Within r2SCAN, the magnesium manganese chromium selenide MgMnCr₄Se₈ (F4̄3m, no. 216) is found to have a NN Mn–Se separation of 2.52 Å, a NN Mg–Se separation of 2.54 Å and a NN Cr–Se separation of 2.55 Å.

the sodium silver oxide NaAgO (I4/mmm, no. 139) was studied in r2SCAN, where its NN Ag–O separation equals 2.06 Å and its NN Na–O separation equals 2.32 Å.

Within r2SCAN+rVV10, Hg2CdTe3 (Cc) is found to have a NN Cd–Te separation of 2.82 Å and a NN Hg–Te separation of 2.82 Å.

MnNbF6 (P-1) was studied in r2SCAN+U, where its NN Nb–F separation equals 1.96 Å and its NN Mn–F separation equals 2.10 Å.

Within r2SCAN+rVV10, HgGeS (Pmmn, no. 59) is found to have a NN Ge–S separation of 2.42 Å and a NN Hg–Ge separation of 3.15 Å.

PbTlPSe₄ (Pna2₁, no. 33) was studied in r2SCAN+rVV10, where its NN P–Se separation equals 2.21 Å, its NN Pb–Se separation equals 2.97 Å and its NN Tl–Se separation equals 3.22 Å.

Within r2SCAN, AgAlS₂O₈ (C2/m, no. 12) is found to have a NN S–O separation of 1.44 Å, a NN Al–O separation of 1.85 Å and a NN Ag–O separation of 2.43 Å.

Within r2SCAN, Tb₂Ba₃O₅Cl₂ (I4/mmm, no. 139) is found to have a NN Tb–O separation of 2.14 Å, a NN Ba–O separation of 2.75 Å and a NN Tb–Cl separation of 2.99 Å.